Simulation summary

hydroxylated monoclinic HfO2(-111), with 2.3 terminal OH and 2.3 bridging OH per nm², O atom (bonded to C and Ti, and to Hf of the surface; one of 3 alike) of intact adsorbed Ti(OMe)4, coverage 0.76 per nm²
functional: PBEsol ΔSCF on r2SCAN+rVV10 geometries
remark: its lab check passed, but had no case like this; a bond of the surface opens
O 1s binding energy (referenced to the vacuum level of the adsorbate-free surface, calibrated to one measured line): 537.44 eV
O 1s core-level shift with respect to the substrate line: 2.10 eV

hydroxylated α-cristobalite SiO2(101) (single silanols, 4.9 OH/nm²), O atom (in Cl2H2O2V; bonded to H and V; accepting an H bond from O; one of 2 alike) of the adsorbed product of the step O-VOCl2* + H2O → O-VCl2(OH)2* (earlier: VOCl3 binds at O-H and loses Cl as HCl), coverage 0.61 per nm²
functional: HSE06 ΔSCF on r2SCAN+rVV10 geometries
remark: its lab check passed, but had no case like this; the product may have lower forms
O 1s binding energy (referenced to the vacuum level of the adsorbate-free surface, calibrated to one measured line): 537.51 eV
O 1s core-level shift with respect to the substrate line: -0.44 eV